Simulation summary

* amorphous-phase In2O3, In atom (bonded to 5 O; 3.90 Å from the defect) at interstitial H (charge -1; as a hydroxyl; nearest metals In at 2.7 Å, In at 2.8 Å, In at 2.9 Å, In at 3.0 Å and In at 3.1 Å): DFT-r2SCAN (remark: not checked against measurements; a learned potential made the glass; it may ionize in a larger cell; metals trap two of the electrons, and in HSE06 such forms are almost never as stable as charge +1; without the cell's charged background, about 0.2 eV higher per unit of positive charge; with the core hole its sign may differ) initial-state ΔBE(In 1s) vs. the In mean in the defect-free film 0.00 eV, initial-state In 1s core-level shift (CLS) from the same atom's binding energy in the pristine structure -0.10 eV
* a-InGaZnO4 model prepared by cooling at 270 K/ps, In atom (bonded to 6 O; 3.90 Å from the defect) at interstitial H (charge -1; as H on metal; nearest metals Ga at 1.7 Å, Zn at 1.8 Å, Zn at 2.6 Å, In at 3.0 Å and Ga at 3.1 Å): DFT-r2SCAN (remark: not checked against measurements; a learned potential made the glass; usually not the lowest form at this charge; without the cell's charged background, about 0.2 eV higher per unit of positive charge; with the core hole its sign may differ) initial-state ΔBE(In 1s) vs. the In mean in the defect-free film -0.17 eV, initial-state In 1s core-level shift (CLS) from the same atom's binding energy in the pristine structure 0.06 eV
* non-crystalline In–Ga–Zn oxide with [In]:[Ga]:[Zn] = 5:1:3, In atom (bonded to 6 O; 2.90 Å from the defect) at interstitial H (charge +1; as a hydroxyl; nearest metals Zn at 2.4 Å, In at 2.7 Å, In at 2.9 Å, In at 2.9 Å and In at 2.9 Å): DFT-r2SCAN (remark: not checked against measurements; a learned potential made the glass; includes a lasting rearrangement of the glass; without the cell's charged background, about 0.2 eV higher per unit of positive charge; with the core hole its sign may differ) initial-state ΔBE(In 1s) vs. the In mean in the defect-free film -0.31 eV, initial-state In 1s core-level shift (CLS) from the same atom's binding energy in the pristine structure -0.08 eV
* amorphous In-Ga-Zn oxide (In:Ga:Zn = 1:3:2), In atom (bonded to 6 O; 3.81 Å from the defect) at an O vacancy holding one H (charge -1; as H on metal; the missing O was bonded to 1 In and 3 Ga; nearest metals Ga at 1.8 Å, Ga at 2.2 Å, In at 2.2 Å, Ga at 2.4 Å and Ga at 3.0 Å): DFT-r2SCAN (remark: not checked against measurements; a learned potential made the glass; metals trap two of the electrons, and in HSE06 such forms are almost never as stable as charge +1; includes a lasting rearrangement of the glass; without the cell's charged background, about 0.2 eV higher per unit of positive charge; with the core hole its sign may differ) initial-state ΔBE(In 1s) vs. the In mean in the defect-free film 0.13 eV, initial-state In 1s core-level shift (CLS) from the same atom's binding energy in the pristine structure -0.05 eV